Simulation summary

With GGA-PBEsol, we obtain for BeNa₂F₄ in I4̄2m a lowest optical phonon at the zone centre (negative if imaginary) of 72.60 cm⁻¹, a mean electronic relative permittivity of 1.789, a long-wavelength refractive index (mean over directions) of 1.337 and a birefringence (extraordinary less ordinary index) of -0.003.

With GGA-PBEsol, we obtain for In₃Al₂P₄As in Imm2 a lowest optical phonon at the zone centre (negative if imaginary) of 49.55 cm⁻¹.

With PET-OMat-S (machine-learned potential), we obtain for MgNiGa in I4mm a lowest optical phonon at the zone centre (negative if imaginary) of 164.2 cm⁻¹.

Calculations on RuPt₂Ni₂Ga₅ in P4mm with PET-OMat-S (machine-learned potential) yield a lowest optical phonon at the zone centre (negative if imaginary) of 37.39 cm⁻¹.

With PET-OMat-S (machine-learned potential), we obtain for Pt2AgCu2 in I4mm a lowest optical phonon at the zone centre (negative if imaginary) of 75.67 cm⁻¹.

With EAM (force field), we obtain for PtPdNi₃ in Imm2 a lowest optical phonon at the zone centre (negative if imaginary) of 81.67 cm⁻¹.

Calculations on KSrSb in P63/mmc with MACE-MPA-0 (machine-learned potential) yield a lowest optical phonon at the zone centre (negative if imaginary) of 59.79 cm⁻¹.

With PET-MAD-S 1.6 (machine-learned potential), we obtain for ZnBi₂O₆ in C2 a lowest optical phonon at the zone centre (negative if imaginary) of 81.25 cm⁻¹.